DFT results

Task: estimate the RPBE//rev-vdW-DF2 result for the H-transfer step from adsorbed RuO(OH) to the Ru(10$\bar{1}$1) surface, RuO(OH)* → RuO$_{2}$* + H* (remark: this method puts whole depositions too far uphill).
Answer: reaction energy (each species adsorbed separately) -0.21 eV

Q: What does rev-vdW-DF2 give for the reaction Mo(PhMe)* + O* → Mo(cyclo[C(CH2)CHCHCHCHCH])* + OH* on Mo(110) (remark: this method puts whole depositions too far uphill)?
A: The reaction energy (each species adsorbed separately) is 0.37 eV.